Within r2SCAN+rVV10, N adsorbed on clean Cu(100), coverage 15.8 nm⁻² (1.01 nm^2 surface supercell) (remark: a rebuilt layer, which a real surface needn't reach) is found to have an initial mean Bader charge of surface Cu later bonded to 2 added N of 0.00 e, a mean net atomic charge (Bader) after modification, surface Cu with 2 added N neighbors of 0.55 e, an initial mean bond distance to back-bonded Cu neighbors, intact bonds, for surface Cu that takes up 2 added N of 2.515 Å and a mean Cu–Cu back-bond length after modification, intact back bonds of surface Cu bonded to 2 added N of 2.609 Å.

Within r2SCAN+rVV10, tetragonal (P42/nmc) ZrO2 with Ni on 6.25% of the cation sites and compensating vacancies on 3.12% of the O sites (stress-free, one quasi-random Zr30Ni2O62 cell) is found to have a volume per cation of 33.25 Å^3 and an overall spin moment of the cell obtained from a parallel-spin initial guess of 4 μ_B.

Within rev-vdW-DF2, SiH3SiHSiH3 adsorbed on Si-terminated C49-TiSi2(021) (axes a < c < b) is found to have a sum of net atomic Bader charges over the adsorbate of -0.30 e, a work function change upon adsorption at one adsorbate per 1.36 nm² of -0.26 eV and a highest harmonic wavenumber of the adsorbate of 2164 cm⁻¹.

a shorted capacitor of tetragonal (P4mm) BaTiO3 (001) between RuO2-ended SrRuO3(001) electrodes (17 cation planes thick, ending in BaO, cubic perovskite SrRuO3 strained to fit the film, abrupt single-domain model, with Sr in place of all the outermost cations at its top interface, at the top electrode) was studied in LDA on r2SCAN+rVV10 geometries (remark: the same calculation in r2SCAN+rVV10 missed its lab check; sensitive to spin; a band edge may be pinned at the Fermi level; includes any change in the interface's bonding), where its ΔφBn on switching P from pointing toward the electrode to pointing away from it equals 0.72 eV.

A Zn atom (neighbours O at 1.82, 1.87 and 1.99 Å; nearest metal Zn at 2.90 Å; 2.66 Å from the defect) at interstitial H (charge +1; as a hydroxyl; nearest metals Zn at 2.3 Å, In at 2.6 Å, Ga at 2.6 Å, Zn at 2.7 Å and In at 3.0 Å) in amorphous InGaZnO4 (cooled at 270 K/ps) was studied in HSE06 ΔSCF on r2SCAN geometries (remark: not checked against measurements; a learned potential made the glass; without the cell's charged background, about 0.2 eV higher per unit of positive charge), where its EB(Zn 2p) − ⟨EB(Zn 2p, defect-free film)⟩ equals 0.47 eV.

Within HSE06 + Boltzmann transport with a constant mean free path, 1H-CaAlSi (P-6m2) (r2SCAN structure) (remark: the same calculation in r2SCAN missed its lab check; the mean Hall coefficient's sign depends on the scattering that is assumed) is found to have an ordinary Hall effect (OHE) coefficient in a weak a-axis magnetic field at 295 K (negative for electrons) of -0.284 ×10⁻¹⁰ m³/C, a normal Hall coefficient at 295 K in a weak magnetic field parallel to c (negative for n-type conduction) of -1.86 ×10⁻¹⁰ m³/C and an orientation-averaged normal Hall coefficient at 295 K (low field, negative for n-type conduction) of -0.809 ×10⁻¹⁰ m³/C.

the gas-phase oxidative addition RhCp + CH3OH → RhH(CH3O)Cp was studied in ωB97M-V//ωB97X-D3(BJ) (remark: this method missed its lab check on transition metals' reaction enthalpies), where its heat of reaction ΔH at 298 K equals -93.5 kJ mol⁻¹, its ΔrG(100 °C, 1 bar) equals -27.5 kJ mol⁻¹, its ΔrG(200 °C, 1 bar) equals -9.5 kJ mol⁻¹, its ΔrG(300 °C, 1 bar) equals 8.4 kJ mol⁻¹ and its ΔrG(400 °C, 1 bar) equals 26.1 kJ mol⁻¹.

Within ωB97M-V/SMD//B3LYP-D4, the first intermediate in the aqueous cleavage of the Si-O bond of SiF3-OSiH3 (a cluster model of SiO2) by water (helped by NH4⁺) (3 further explicit waters, etchant at 1 mol/L, associative path; at this point: adduct) is found to have a Wiberg bond order (WBO) of the silicon–oxygen bond to the leaving group of 0.67, an IAO atomic charge at the Si centre of 2.03 e and an IAO-derived partial atomic charge on the O being displaced of -1.01 e.

an isolated neutral Y–Ba atom pair (lowest state found, positive when the dipole vector (− to +) points toward Ba) was studied in scalar-relativistic r2SCAN, where its dipole moment at R = 2.4 Å equals 4.28 D, its dipole moment at R = 2.6 Å equals 4.36 D and its dipole moment at R = 2.8 Å equals 4.72 D.

Al(CH3)3Cl(a) → Al(CH3)3(a) + Cl(a) on the W(110) facet was studied in rev-vdW-DF2 (remark: this method puts whole depositions too far uphill; a bond is so stretched that an adsorbate may be little more than its pieces), where its reaction energy E_rxn, non-interacting separate adsorbates equals 0.07 eV.

The reaction Si-H* + B2H6 → Si-B2H5* + H2 (ligand exchange on a hydrogen-ended surface) on Si(100) (2×1) surface with two H per dimer, one on each dimer atom (periodic surface cell, 1.18 nm²) was studied in rev-vdW-DF2//r2SCAN+rVV10 (remark: not checked against measurements; other bonds change too), where its energy barrier measured from the adsorbed state equals 1.32 eV, its ΔETS with reactants at infinite separation as reference equals 1.12 eV, its reverse barrier from the adsorbed products equals 1.22 eV and its overall energy barrier including desorption (largest rise from any state to a later one) equals 1.32 eV.

Within r2SCAN-D4//ωB97X-D3(BJ), the gas-phase dissociation InMe(nPr) → In(nPr) + CH3 (remark: not checked against measurements) is found to have a BDE at 0 K of 1.15 eV.